Calculated properties

r²SCAN with HSE06 band edges predicts that the Oᵢ defect in Ba₄Hf₃O₁₀ (I4/mmm) (at the defect's most favorable μ limit) has an energy of defect formation with the Fermi level at the gap centre of 1.32 eV.
r²SCAN+rVV10 with HSE06 band edges gives the Oᵢ defect in Te₂SO₇ (Pmn2₁) (at the defect's most favorable μ limit) (remark: further charges may be stable) an energy of defect formation with the Fermi level at the gap centre of 1.60 eV.